AuCu$_{2}$Zn in Pmm2, no. 25 by HSE06 hybrid DFT → calculated band gap 0.00 eV
SnTa$_{2}$S$_{6}$ in P-1, no. 2 by AM05 → calculated band gap 0.00 eV
(110) PbSn$_{2}$SSe$_{2}$ surface in I4/mmm, no. 139, 14.8 Å thick film by sX-LDA → calculated band gap 0.24 eV
(11-20) Ge$_{9}$C surface in R3m, no. 160, 3.9 Å thick film by r2SCAN meta-GGA → calculated band gap 0.53 eV
Cd$_{4}$ZnSe$_{2}$S$_{2}$Te in C2, no. 5 by r2SCAN meta-GGA → calculated band gap 0.92 eV
Zr$_{4}$PdAg in P4/mmm, no. 123 by mBEEF → calculated band gap 0.00 eV
HfTi$_{3}$Cr$_{2}$Ir$_{2}$ in I4mm, no. 107 by HSE12s → calculated band gap 0.00 eV
SrMg2PtGa in I4mm, (100) surface, 4.4 Å film by HISS+SOC → calculated band gap 0.00 eV